formula & space group & theory & interband contribution to ε2 at 3 eV & interband contribution to ε2 at 5 eV \\
\hline
CaZn2 & Imma, No. 74 & r2SCAN & 8.0 & 4.0 \\